Formula	Case	Method	Remark	Transition level above valence band of amorphous InGaZnO4 (+6/0) [eV]
near-interfacial V_O defect with one S atom added, a-SiO2 on a-InGaZnO4	0.8 Å into the amorphous InGaZnO4 from interface 1	hybrid DFT (HSE06)	one site in one model; the glass itself may hold the carrier; the passivant doesn't stay bonded at the defect; includes a wider rearrangement of the stack; an unsure charge correction; its depth differs with its charge; this method missed its lab check	2.21